Compound; System; Functional; Remark; Result
bare MgO(100); "surface Mg atom (bonded to 5 O, and to Cl of the adsorbate; 0.1 Å above the adsorbate-free surface's top heavy atom; one of 3 alike) beside intact adsorbed Si2Cl6, coverage 0.71 per nm²"; PBEsol ΔSCF on r2SCAN+rVV10 geometries; "its lab check passed, but had no case like this; a bond of the surface opens"; binding energy offset of the magnesium 2p3/2 photoemission peak from the substrate's own peak 0.73 eV
α-cristobalite SiO2(101) with 4.9 single silanols per nm²; "Mg atom (in Cl3HfMgO; bonded to O, and to 4 O of the surface) of the adsorbed product of the step Mg-O-H* + HfCl4 → Mg-O-HfCl3* + HCl (earlier: MgCp2 binds at O-H and loses Cp as CpH, then H2O replaces the grafted group's Cp with OH, releasing CpH), coverage 0.61 per nm²"; HSE06 ΔSCF on r2SCAN+rVV10 geometries; "not checked against measurements; the product may have lower forms"; core-level Mg 2p3/2 binding-energy shift (relative to Mg bonded to 10 C in gaseous MgCp2) -0.02 eV